crystal	symmetry	case	functional	remark	result
HfIrGe	P63mc	neutral vacancy on the Ir sublattice (VIr), supercell of 36 atoms	HISS	-	electronic DOS in a window of about ±0.4 eV centered on the Fermi energy 0.376 states/eV per atom
Ta2W4Mo	Cm	neutral Ta on the W site (TaW) (site 1 of 4), supercell of 28 atoms	OFR2	-	electronic DOS in a window of about ±0.4 eV centered on the Fermi energy 0.478 states/eV per atom
MgRu2Al3	P4/mmm	Ca substituting for Mg, 1 in 9	r²SCAN+rVV10	doubtful	electronic DOS in a window of about ±0.4 eV centered on the Fermi energy 0.244 states/eV per atom
Zr5Ag	P4/mmm	-	mBEEF	-	electronic DOS in a window of about ±0.4 eV centered on the Fermi energy 1.061 states/eV per atom
SrZn3Ga2	P6/mmm	-	HSE06	-	electronic DOS in a window of about ±0.4 eV centered on the Fermi energy 0.276 states/eV per atom
Sc2IrO6	P42/mnm	Sc-site Yb (YbSc), 1/8 substitution	MS-PBEl	-	electronic DOS in a window of about ±0.4 eV centered on the Fermi energy 0.610 states/eV per atom
ReAgF6	R-3	Re-site Fe (FeRe), 1/4 substitution	r2SCAN	-	electronic DOS in a window of about ±0.4 eV centered on the Fermi energy 0.335 states/eV per atom; degree of spin polarisation around EF 99.00 %; M_tot per cell 9 μ_B
HfZr2Ti2N5	Immm	neutral Ti on the Zr site (TiZr), supercell of 50 atoms	MS-PBEl	-	electronic DOS in a window of about ±0.4 eV centered on the Fermi energy 0.403 states/eV per atom
SrLaIr	P3m1	-	rVV10	-	electronic DOS in a window of about ±0.4 eV centered on the Fermi energy 0.515 states/eV per atom
Hf3Ru4Fe	P4/mmm	neutral Hf on the Ru site (HfRu) (9-fold site), supercell of 32 atoms	r2SCAN	-	electronic DOS in a window of about ±0.4 eV centered on the Fermi energy 0.344 states/eV per atom; degree of spin polarisation around EF -9.50 %; M_tot per cell 14.87 μ_B; max. atomic spin moment ms 3.248 μ_B
La2AgCu3Al4	P-4m2	neutral La on the Cu site (LaCu) (4-fold site), supercell of 30 atoms	PBEsol	-	electronic DOS in a window of about ±0.4 eV centered on the Fermi energy 0.544 states/eV per atom
Ca2YAu3	Cmmm	neutral Au on the Y site (AuY), supercell of 24 atoms	vdW-DF2	-	electronic DOS in a window of about ±0.4 eV centered on the Fermi energy 0.610 states/eV per atom
Pd4Cu3Ga	I4/mmm	-	r²SCAN+SOC	-	electronic DOS in a window of about ±0.4 eV centered on the Fermi energy 0.262 states/eV per atom
Ca9In3N2	P-3m1	neutral vacancy on the In sublattice (VIn) (site 2 of 2), supercell of 28 atoms	r2SCAN	doubtful: the average over energy may be far from the value at the Fermi level itself, and can even change the other way	electronic DOS in a window of about ±0.4 eV centered on the Fermi energy 0.635 states/eV per atom
V11Ir	C2/m	neutral vacancy on the vanadium sublattice (v_V) (site 1 of 5), supercell of 24 atoms	PBEsol	doubtful: it relaxed to a cell whose proportions differ from the given one's by over 8%	electronic DOS in a window of about ±0.4 eV centered on the Fermi energy 1.275 states/eV per atom
Nb2Fe3Co	P63/mmc	Al substituting for Fe, 1 in 18	r2SCAN	-	electronic DOS in a window of about ±0.4 eV centered on the Fermi energy 0.973 states/eV per atom; degree of spin polarisation around EF 12.65 %; M_tot per cell 50.81 μ_B; max. atomic spin moment ms 2.666 μ_B
Rh2CoAl4	P4/mmm	neutral Ar interstitial defect (Ar_i), supercell of 28 atoms	PBEsol	-	electronic DOS in a window of about ±0.4 eV centered on the Fermi energy 0.384 states/eV per atom
Hf2Ti2Se7Te	-	2D slab	HSE06	-	electronic DOS in a window of about ±0.4 eV centered on the Fermi energy 0.154 states/eV per atom
ScCoTiSi2	C2/m	neutral Sc on the Ti site (ScTi), supercell of 30 atoms	LDA	-	electronic DOS in a window of about ±0.4 eV centered on the Fermi energy 0.674 states/eV per atom
PtAg3	Pm-3m	Pt-site Mo (MoPt), 25% Mo-doped	HSE06	-	electronic DOS in a window of about ±0.4 eV centered on the Fermi energy 0.268 states/eV per atom; degree of spin polarisation around EF -12.24 %; M_tot per cell 4.465 μ_B; max. atomic spin moment ms 3.506 μ_B
HfCu2Al	P63/mmc	Al-site Si (SiAl), 1/8 substitution	HSE06	-	electronic DOS in a window of about ±0.4 eV centered on the Fermi energy 0.265 states/eV per atom
triiron tetraselenide	R-3	Se-site S (SSe) (4-fold site), 1/16 substitution	PBEsol	doubtful: the average over energy may be far from the value at the Fermi level itself, and can even change the other way	electronic DOS in a window of about ±0.4 eV centered on the Fermi energy 0.695 states/eV per atom; degree of spin polarisation around EF 9.19 %
HfTiSe3Te	P3m1	Te-site I (ITe), 1/4 substitution	rev-vdW-DF2	-	electronic DOS in a window of about ±0.4 eV centered on the Fermi energy 0.453 states/eV per atom
HfSnSe2Te2	P3m1	-	LDA	-	electronic DOS in a window of about ±0.4 eV centered on the Fermi energy 0.256 states/eV per atom